Computed values

compound & system & theory & remark & result \\
\hline
cubic BN & carbon-on-boron substitution, charge 0, spin 1/2, about C3v symmetry, nucleus: B with 4 N at 1.55 to 1.56 Å, 2.35 Å from the atom with the most spin, mean of 3 alike & hybrid DFT (HSE06) & this charge is never the stable one & quadrupole coupling eQVzz/h of ¹¹B 0.23 MHz; field-gradient asymmetry η 0.57; net spin on the atom (in its Voronoi cell) 0.020 electrons; net s spin on the atom (in its PAW sphere) 0.003 electrons; net p spin on the atom (in its PAW sphere) 0.006 electrons \\
pair of bare Ru(0001) and, as its reference, amorphous SiO2 with 4.1 OH/nm² & initial uptake of dicarbonyl(cyclopentadienyl)(ethyl)ruthenium after the inhibitor acetylacetone (enol) (100 Pa; a full layer wherever it stays), under 10 Pa of precursor & transition-state theory on rev-vdW-DF2//r2SCAN+rVV10 (no better than guessing on published processes) & this method missed its lab check on sticking probabilities; first steps on ideal surfaces, not a film's selectivity; one patch of a glass that a learned potential made; the slab has a lower form; this approach missed its lab check on selectivity; uptake on Ru(0001) may be too high; uptake on SiO2 is rough & log10 of the uptake rate on Ru(0001) over that on SiO2 (150 °C) -6.8; log10 of the uptake rate on Ru(0001) over that on SiO2 (250 °C) -5.9; log10 of the uptake rate on Ru(0001) over that on SiO2 (350 °C) -5.2 \\
yttrium- and scandium-doped Pca2_1 Hf0.5Zr0.5O2 with the two dopants on 6.25% and 6.25% of the cation sites respectively and 3.12% of the O sites vacant for charge compensation & mechanically free, single Hf14Zr14Y2Sc2O62 SQS, monodomain, long axis as 1, polarization as 3, sign of P taken from the fluorite reference & DFT (r2SCAN) & not checked against measurements; the polar phase is strongly distorted & elastic constant C44 62 GPa; elastic constant C55 39 GPa; elastic constant C66 75 GPa \\
SiF4 adsorbed on amorphous Al2O3 with 7.2 F per nm² & 0.90 intact molecules per nm² & r2SCAN+rVV10 & one small patch, and a learned potential made the glass; the surface is metastable, as it has a lower form; at best metastable, as a reacted form is lower in r2SCAN+rVV10; a bond of the surface opens & shortest bond from adsorbate F to surface Al 1.76 Å; shortest bond from adsorbate Si to surface O 1.57 Å; largest change in Si-F bond length on adsorption 0.249 Å \\
β-Si3N4(0001) surface with 6.0 NH2/nm² and 6.0 NH/nm² & reaction N-H* + Si(nPr)(OMe)3 → N-Si(nPr)(OMe)2* + MeOH (first ligand exchange), 1.50 nm² simulation cell & r2SCAN+rVV10 & - & H-O distance at the transition state (a bond that the reaction forms) 1.37 Å; Si-N distance at the transition state (a bond that the reaction forms) 1.82 Å; N-H distance at the transition state (a bond that the reaction breaks) 1.15 Å; Si-O distance at the transition state (a bond that the reaction breaks) 2.33 Å; lower bound on the transition state's imaginary frequency 379 cm-1 \\
bare W(110) & reaction [O]* + Hf(NMe2)4 → NMe2* + [O]Hf(NMe2)3 (Hf(NMe2)4 = tetrakis(dimethylamido)hafnium) at a full inhibitor layer of butanoic acid (bound by nPrCOOH → C4H7O* + O* + ½ H2; 4.0 per nm²), 1.48 nm² cell, gas at 10 Pa & transition-state theory on optB88-vdW//r2SCAN+rVV10 & not checked against measurements; an upper limit; from a constrained structure, not a true saddle; the true top may be higher; with estimated vibrations & log10 of the rate constant of the reaction from the adsorbed state in s⁻¹ (250 °C) -10.8 \\
short-circuited SrRuO3/BaTiO3/SrRuO3 (001) capacitor with a tetragonal P4mm film and RuO2-terminated electrodes & 17 cation planes thick, ending in BaO, cubic perovskite SrRuO3 strained to fit the film, abrupt single-domain model, with Sr in place of all the outermost cations at its top interface & r2SCAN+rVV10 & not checked against measurements; sensitive to spin; such voltages were far off in lab checks, mostly with the wrong sign & built-in voltage (top electron barrier minus bottom, at zero displacement field) 0.05 V \\
zinc oxide (ZnO) & complex formed by a gallium-on-zinc substitution and a nitrogen-on-oxygen substitution, charge 0, atom: Ga with 1 N at 1.84 Å and 3 O at 1.90 to 1.91 Å, part of the defect & r2SCAN ΔSCF & such values missed their lab check, which had only other elements & core-level Ga 2p binding-energy shift (relative to Ga on Zn's site at charge +1) -1.08 eV; initial-state part of the Ga 2p shift (relative to Ga on Zn's site at charge +1) -0.93 eV; final-state (screening) part of the Ga 2p shift (relative to Ga on Zn's site at charge +1) -0.15 eV \\
the reaction HI* → H* + I* on Al/Ni-terminated NiAl(110) precovered with 10.7 O per nm² & 0.94 nm² cell & optB88-vdW//rev-vdW-DF2 & the same calculation in rev-vdW-DF2 missed its lab check on clean surfaces' barriers; the surface itself rearranges; an adsorbed state may be short-lived; the saddle is mainly another motion than the bond's breaking & activation barrier from the adsorbed reactant 0.15 eV \\
gaseous Sc(NCO)3 & name: tris(isocyanato)scandium & binary-encounter-Bethe (BEB) theory on Hartree-Fock orbitals with an ωB97M-V threshold & not checked against measurements; Hartree-Fock's electronic state may differ from DFT's & total electron-impact ionization cross section at 12 eV 0.0934 Å²; total electron-impact ionization cross section at 15 eV 1.16 Å²; total electron-impact ionization cross section at 20 eV 3.41 Å²; total electron-impact ionization cross section at 30 eV 8.06 Å²; total electron-impact ionization cross section at 50 eV 12.6 Å²; total electron-impact ionization cross section at 70 eV 14.2 Å² \\
bare W(110) versus amorphous HfO2 with 6.7 OH per nm² & initial uptake of tetrakis(dimethylamido)hafnium after the inhibitor chlorotrimethylsilane (100 Pa; a layer with a one-molecule gap in each cell wherever it stays), precursor at 10 Pa & transition-state theory on r2SCAN+rVV10 (no better than guessing on published processes) & this method missed its lab check on sticking probabilities; first steps on ideal surfaces, not a film's selectivity; one patch of a glass that a learned potential made; this approach missed its lab check on selectivity; uptake on HfO2 is rough; uptake on W(110) may be too high & log10 of the uptake rate on W(110) over that on HfO2 (150 °C) 0.0; log10 of the uptake rate on W(110) over that on HfO2 (250 °C) 0.0 \\
gaseous TaF5(py)⁻ & doublet, anion of: pentafluoro(pyridine)tantalum & ωB97X-D3(BJ) & - & Hirshfeld spin population on the pyridine ligand 0.85 \\
stepped silicon (001)-(2×1) surface, rebonded SB edge structure, all other surface sites capped by H & reaction AsH2* + H* → AsH* + H2(g) (elimination from an adsorbed fragment; the group's H leaves with the other site's H) at two neighbouring rebonded atoms at a step's foot (Si-AsH2 and Si-H), 4.73 nm² simulation cell & HSE06-D3(BJ)//r2SCAN+rVV10 & not checked against measurements; a spin crossing wasn't calculated; the path's product lies well above the lowest & reverse barrier (from the adsorbed products) 0.10 eV \\
α-cristobalite SiO2(101) terminated by 4.9 non-geminal single silanol groups per nm² & reaction O-WF5* + ZnEt2 → O-WEtF4* + ZnEtF (ligand swap with a co-reactant; following O-H* + WF6 → O-WF5* + HF; the grafted W is bonded to one O of the surface), 1.63 nm² simulation cell & transition-state theory on HSE06-D3(BJ)//r2SCAN+rVV10 & not checked against measurements; a higher saddle may lie on the way; the products lie above the transition state & log10 of the rate constant of crossing the barrier in s⁻¹ (from the adsorbed state, 100 °C) 2.4; log10 of the rate constant of crossing the barrier in s⁻¹ (from the adsorbed state, 200 °C) 4.4; log10 of the rate constant of crossing the barrier in s⁻¹ (from the adsorbed state, 300 °C) 5.6; log10 of the rate constant of crossing the barrier in s⁻¹ (from the adsorbed state, 400 °C) 6.5 \\
amorphous indium-zinc oxide (1:3 In:Zn) & In atom (bonded to 5 O; 2.90 Å from the defect) at interstitial H (charge +1; as a hydroxyl; nearest metals Zn at 2.4 Å, Zn at 2.5 Å, Zn at 2.5 Å, Zn at 2.5 Å and In at 2.6 Å) & DFT (r2SCAN) & such values missed their lab check, which had only other elements; a learned potential made the glass; the sign means little, as η is near 1 & quadrupole coupling C_Q of ¹¹⁵In -208 MHz; field-gradient asymmetry η 0.99 \\
gas-phase dissociative ionization e⁻ + MgH(iPr) → MgH⁺ + iPr + 2 e⁻ & - & PBE0-D3(BJ)//ωB97X-D3(BJ) & not checked against measurements & thermochemical threshold energy at 0 K 9.03 eV \\
Pt & indium on a lattice site & DFT-PBEsol & this method missed its lab check & isotropic principal value of the elastic dipole (positive if it expands the crystal) 6.3 eV \\
α-AlF3(01-12) at its fivefold site & reaction Al* + 3 F* + 3 H(Me2amd)(g) → Al vacancy + Al(Me2amd)3(g) + 3 HF(g) (Me2amd = N,N'-dimethylacetamidinate) at a top Al atom (originally bonded to 5 F), 1.92 nm² cell & ωB97M-V//r2SCAN+rVV10 & r2SCAN+rVV10 missed its lab check on which materials etch & overall reaction energy per atom removed 6.41 eV \\
bare monoclinic HfO2(001) & Cl atom (bonded to 2 Hf of the surface) of reacted SiMe3Cl (split into C3H9Si (on O) and Cl (on Hf)), coverage 0.95 per nm² & PBEsol ΔSCF on r2SCAN+rVV10 geometries & its lab check passed, but had no case like this; the surface is metastable, as it has a lower form; other products may be lower & core-level Cl 2p3/2 binding energy (from the vacuum level of the adsorbate-free surface, calibrated to one measured line) 204.37 eV \\
decomposition HCHO* → CH2* + O* over Ni-terminated δ-Ni2Si(100), indexed with b < a < c & - & harmonic transition-state theory on optB88-vdW//rev-vdW-DF2 & the same calculation in rev-vdW-DF2 missed its lab check on barriers & log10 of the forward rate constant in s⁻¹ (200 °C) 6.5; log10 of the forward rate constant in s⁻¹ (300 °C) 7.6; log10 of the forward rate constant in s⁻¹ (400 °C) 8.5; log10 of the backward rate constant in s⁻¹ (300 °C, per site at unit coverages) 3.0; log10 of the reaction probability per collision from the gas (300 °C) -0.4 \\
single Zr atom on freestanding pristine monolayer GaS & - & HSE06+rVV10 on r2SCAN+rVV10 geometries & the same calculation in r2SCAN+rVV10 missed its lab check; the atom pulls one of the sheet's from its place & energy relative to the free atom (at the transition state for passing through) -2.38 eV \\
Si52N56H16 model of Si-rich a-SiN:H with 13% hydrogen content & reaction Si-N + NH3 → Si-NH2 + H-N of one molecule with one Si-N bond, at the bond with the most stable TS found & PBE0-D3(BJ) on r2SCAN+rVV10 geometries & barely checked against measurements; the glass is a bond-switching model; probably about 0.2 eV too low, to judge by coupled cluster on molecules & activation barrier (from the molecule's lowest state beside the bond) 0.94 eV \\
HCl adsorbed on Co(0001) & - & rev-vdW-DF2 & - & zero-point energy change on adsorption 0.02 eV; net Bader charge on the adsorbate 0.01 e; work function change on adsorption (one adsorbate per 0.85 nm²) -0.42 eV; highest harmonic wavenumber of the adsorbate 2678 cm-1 \\
gas-phase protolysis Cu(iPr-amd) + CH3OH → Cu(CH3O) + HiPr-amd & HiPr-amd: N,N'-diisopropylacetamidine, iPr-amd: N,N'-diisopropylacetamidinate & transition-state theory with Eckart tunneling on PW6B95-D3(BJ)//ωB97X-D3(BJ) & the same calculation in ωB97M-V missed its lab check on rates; in ωB97M-V at 300 °C it's limited by the products' separation, so only an upper bound; overstated, as the saddle lies below the reactants; the pair may be trapped as a complex & log10 of the rate constant in cm³ molecule⁻¹ s⁻¹ (100 °C, high-pressure limit) -17.3; log10 of the rate constant in cm³ molecule⁻¹ s⁻¹ (200 °C, high-pressure limit) -15.4; log10 of the rate constant in cm³ molecule⁻¹ s⁻¹ (300 °C, high-pressure limit) -14.2; log10 of the rate constant in cm³ molecule⁻¹ s⁻¹ (400 °C, high-pressure limit) -13.3 \\